Calculated properties

We ran PBE+D3(BJ) on the (100) surface of GeO4Sn [P-42_1m, #113] (9.2-Å-thick slab) and found that its electron affinity is 6.21 eV. We ran PBE on the (11-20) surface of Al3As2P [P3m1, #156] (8.0-Å-thick slab) and found that its electron affinity is 4.25 eV. We ran HSE06@PBE on the (001) surface of P2Zn [P4_12_12, #92] (4.6-Å-thick slab) and found that its electron affinity is 3.23 eV. We ran r2SCAN on a 2D form of CuI [P3m1, #156] (1-layer-thick film) and found that its electron affinity is 2.42 eV. Experiment gives CuI (F-43m) an electron affinity of 3 eV. We ran r2SCAN on the (100) surface of RuPdGe2 [P21] (4.8 Å film) and found that its electron affinity is 4.56 eV. We ran HSE06+D3(BJ) on the (110) surface of zincblende CdO (5.4-Å-thick slab) and found that its electron affinity is 4.43 eV. When the (11-20) surface of Ge3Sn [R3m, #160] (H-capped slab of thickness 6.4 Å) is calculated with RPBE, the electron affinity is 3.60 eV. We ran PBE on the (11-20) surface of As2Ga3N [P3m1, #156] (7.4-Å-thick slab) and found that its electron affinity is 4.04 eV. When the (110) surface of half-Heusler AsCdLi [F-43m, #216] (4.5-Å-thick slab) is calculated with PBE, the electron affinity is 3.31 eV. When the (010) surface of monoclinic ClKO3 (8.4-Å-thick slab) is calculated with r2SCAN, the electron affinity is 1.21 eV. We ran PBE on a 2D form of Bi2MnTe4 and found that its electron affinity is 4.03 eV. When the (110) surface of Ba2S3 [I4_1md, #109] (4.2-Å-thick slab) is calculated with r2SCAN, the electron affinity is 2.15 eV.